Simulation summary

When a free-standing (001) slab of monoclinic (P21/c) ZrO2 with 6 cation layers (bare 2×1 supercell of 54 Å² with 2 Sm substituting for Zr and 1 O vacancy, dopants in cation layer 2 from the surface) is calculated with PBEsol on r2SCAN+rVV10 geometries (remark: the same calculation in r2SCAN+rVV10 missed its lab check; includes a lasting rearrangement of the host; the doped film is only metastable with the dopants in the middle; includes a rearrangement of a face with the dopants in the middle), the segregation energy relative to the film centre, negative if favourable is -0.543 eV per Sm.